{"compound": "NiSi2", "space_group": "Fm-3m", "system": "-1.5% uniaxial strain along [001]", "method": "PBE", "mean density of states in a window of roughly ±0.2 eV centred on EF [states/eV per atom]": 0.297, "mean magnitude of the group velocity on the Fermi surface [10⁵ m/s]": 6.894, "strain energy [meV atom⁻¹]": 0.560, "tension-positive uniaxial stress [GPa]": -0.938}
{"compound": "FeNaO2", "space_group": "C2/m, no. 12", "method": "PBEsol", "maximum atom-resolved spin moment [μ_B]": 3.578, "expt.": "FeNaO2 (β, Pna21): ordered moment 4.2 μB (for Fe, 290 K)"}
{"compound": "FeI2", "system": "sheet", "method": "PBE", "mean density of states in a window of roughly ±0.2 eV centred on EF [states/eV per atom]": 1.074, "spin polarisation in the vicinity of the Fermi level [%]": -99.92, "mean in-plane stiffness (2D Young's modulus) [N/m]": 29.12, "maximum atom-resolved spin moment [μ_B]": 3.312}
{"compound": "Ge7Si3", "space_group": "R3m, no. 160", "method": "Tersoff (force field)", "remark": "without LO-TO splitting", "maximum zone-center phonon frequency (no LO-TO splitting) [cm-1]": 496}